PBE0-D3(BJ) run on gaseous [La(SiH3)3]2 (remark: a species has a lower, rearranged form) finished: smallest La-Si interatomic distance, central atom to ligand = 2.897 Å, longest La–Si coordination distance at the La center = 3.052 Å, intrinsic atomic orbital partial charge on the central lanthanum = 0.51 e, q(La) of the central atom from Bader analysis = 1.52 e, intramolecular distance between the two central atoms = 3.676 Å